According to HSE06+BSE, lithium hexafluorogermanate (Li2GeF6) [P-31m] has a binding energy E_bind of the lowest momentum-direct exciton of 2.783 eV, an EX (lowest bright state) of 6.524 eV and a RI at 589 nm (incl. excitons) of 1.514.
At the G0W0+BSE level, scandium fluoride (ScF3) [Pm-3m] shows a binding energy E_bind of the lowest momentum-direct exciton of 2.431 eV and an EX (lowest bright state) of 9.854 eV.